When unstrained Mg2SiO4 (forsterite) is measured, the refractive index is 1.67 (at 589 nm, single value for birefringent crystal). At the DFT-PBEsol level, magnesium orthosilicate (P-3m1, #164) (+2.4% uniaxial strain along [1-100]) shows a min. optical phonon freq. at Γ (imag. as negative) of 146.3 cm^-1, a mean high-frequency relative permittivity of 2.892 and a direction-averaged n(0) of 1.700.
At the SevenNet-0 (machine-learned potential) level, Ca2LaTaO6 (C2/m) shows a min. optical phonon freq. at Γ (imag. as negative) of 48.65 cm^-1.
According to DFT-HSE06, TaV2C2 (R-3m) has a min. optical phonon freq. at Γ (imag. as negative) of 156.9 cm^-1.
According to HSE12s+SOC, Li2Ag2TiS4 (C222, #21) has a min. optical phonon freq. at Γ (imag. as negative) of -154.6 cm^-1.
According to DFT-PBEsol, Sr2LaAl9 (R-3m, #166) has a min. optical phonon freq. at Γ (imag. as negative) of 86.42 cm^-1, a phonon resistivity ρph perpendicular to c at room temperature of 32.74 uOhm cm, an e-ph resistivity at room temperature (I ∥ c) of 41.79 uOhm cm, a λe-ph of 0.435 and an electron mean free path (EMFP) at room temperature of 6.218 nm.
According to DFT-PBEsol, CdHgS2 (R3m) (at 1.5 GPa) has a min. optical phonon freq. at Γ (imag. as negative) of 20.90 cm^-1.
According to PET-MAD-S 1.6+D3(BJ) (machine-learned potential), Se2Cl (C2/m, #12) has a min. optical phonon freq. at Γ (imag. as negative) of 41.76 cm^-1.
At the DFT-r2SCAN level, InGaAl2N4 (I-4, #82) (+3% biaxial strain in the (001) plane) shows a min. optical phonon freq. at Γ (imag. as negative) of 187.0 cm^-1.
According to r2SCAN+D3(BJ)-ATM, Ba4AsCl5 (Immm, #71) has a min. optical phonon freq. at Γ (imag. as negative) of 37.85 cm^-1, a mean high-frequency relative permittivity of 3.560 and a direction-averaged n(0) of 1.887.
At the DFT-r2SCAN level, Ti2Cr (Cmcm, #63) (at 2 GPa) shows a min. optical phonon freq. at Γ (imag. as negative) of 118.5 cm^-1.
At the PET-MAD-S 1.6 (machine-learned potential) level, YLu3C2F4 (Cm, #8) shows a min. optical phonon freq. at Γ (imag. as negative) of 95.34 cm^-1.
According to DFT-PBEsol, GaGeO3 (P-31m, #162) (-1.2% uniaxial strain along [11-20]) has a min. optical phonon freq. at Γ (imag. as negative) of 137.0 cm^-1, a mean high-frequency relative permittivity of 4.088 and a direction-averaged n(0) of 2.022.
At the r2SCAN+D3(BJ) level, CaPdF6 (Fm-3m, #225) shows a min. optical phonon freq. at Γ (imag. as negative) of -56.75 cm^-1, a mean high-frequency relative permittivity of 2.256, a direction-averaged n(0) of 1.502 and a birefringence (ne − no) of 0.000.
According to MACE-MPA-0 (machine-learned potential), Al2Zr2O7 (Fd-3m) has a min. optical phonon freq. at Γ (imag. as negative) of -299.0 cm^-1.
According to DFT-PBEsol, Ti2FeIr2PtAl2 (P-4m2, #115) has a min. optical phonon freq. at Γ (imag. as negative) of 90.28 cm^-1.
At the DFT-PBEsol level, CdZn2Se3 (Imm2, #44) (at 2 GPa) shows a min. optical phonon freq. at Γ (imag. as negative) of 46.06 cm^-1.